Computed values

crystal  symmetry  functional  result
Y-Ni-Au compound YNi4Au  No. 216  r²SCAN  states at the Fermi level 0.83 per eV per atom
Mn-Rh-Ga compound MnRh3Ga4  No. 123  r²SCAN  formation energy -0.6 eV/atom